First-principles data

a-InGaZnO4 obtained at a quenching rate of 3 K ps⁻¹, O atom (neighbours Ga at 1.91 Å (which has 5 O), Ga at 1.92 Å (5 O), Zn at 1.94 Å (4 O); 2.79 Å from the defect) at an O vacancy holding one H (charge +1; as H on metal; the missing O was bonded to 1 Ga and 3 Zn; nearest metals Ga at 1.8 Å, Zn at 1.9 Å, Zn at 2.9 Å, Zn at 3.1 Å and Ga at 3.3 Å) | r2SCAN ΔSCF (remark: not checked against measurements; a learned potential made the glass; includes a lasting rearrangement of the glass; without the cell's charged background, about 0.2 eV higher per unit of positive charge) | ΔBE(O 1s) relative to the O mean in the defect-free film 0.30 eV